Simulation summary

| Formula | Space group | Case | Theory | Remark | Result |
|---|---|---|---|---|---|
| copper selenate | C2/c, no. 15 | Se-site Te (TeSe), 1 of 6 replaced | GGA-PBEsol | - | cell spin magnetic moment 6 Bohr magnetons; maximum spin magnetic moment on a single atom 0.612 Bohr magnetons |
| CrScMgS4 | Imma, no. 74 | Sc-site Hf (HfSc), 1 of 4 replaced | LDA | doubtful: the moment doesn't fit the electron count, so bands are partly filled on this k-mesh | cell spin magnetic moment 12.56 Bohr magnetons; maximum spin magnetic moment on a single atom 2.959 Bohr magnetons |
| ZnO | R3m | neutral Zn vacancy (site 2 of 3), 24-atom cell | GGA-PBEsol | doubtful: the moment doesn't fit the electron count, so bands are partly filled on this k-mesh | cell spin magnetic moment 1.635 Bohr magnetons; maximum spin magnetic moment on a single atom 0.306 Bohr magnetons |
| Ge2SiN4 | I41/amd, no. 141 | Ge-site Ga (GaGe), 1 of 8 replaced | GGA-PBEsol | doubtful | cell spin magnetic moment 0.047 Bohr magnetons; maximum spin magnetic moment on a single atom 0.006 Bohr magnetons |
| V2ZrTe6 | - | Te-site Bi (Bi_Te) (next to 2 V and 1 Zr) in a sheet, 1 of 18 replaced | r2SCAN+D3(BJ)-ATM | doubtful | cell spin magnetic moment 10.18 Bohr magnetons |
| AlIn2P2As | P3m1, no. 156 | In-site Cd (CdIn) (site 1 of 4), 1 of 16 replaced | r2SCAN+D3(BJ) | doubtful: the moment doesn't fit the electron count, so bands are partly filled on this k-mesh | cell spin magnetic moment 0.556 Bohr magnetons; maximum spin magnetic moment on a single atom 0.070 Bohr magnetons |
| FeTiK2O6 | P4mm, no. 99 | Ti-site Pb (PbTi), 1 of 4 replaced | HISS | - | cell spin magnetic moment 10 Bohr magnetons; maximum spin magnetic moment on a single atom 2.920 Bohr magnetons |
| tetragonal silicon disulfide | I-42d, no. 122 | Si-site Mn (MnSi), 1 of 8 replaced | BLYP | - | cell spin magnetic moment 3.001 Bohr magnetons; maximum spin magnetic moment on a single atom 2.740 Bohr magnetons |